At the HSE06 hybrid DFT level, an Al_i center in silicon carbodiimide nitride [Aea2, orthorhombic] (chemical potentials referenced to the elemental phases) (remark: a lower state may be missing; not checked against measurements) shows a ΔEf(q = -3) with the Fermi energy at the VBM of 14.91 eV and a ΔEf(q = -4) with the Fermi energy at the VBM of 20.61 eV.
According to PBEsol on rescaled r2SCAN geometries, a H_i center in RuTi [Pm-3m, cubic] (H absorbed from H2 gas into its preferred site, coordinated to 2 Ru and 2 Ti) (remark: not checked against measurements) has an E_sol (no ZPE) of 0.38 eV and a solution energy including r2SCAN zero-point energy of 0.48 eV.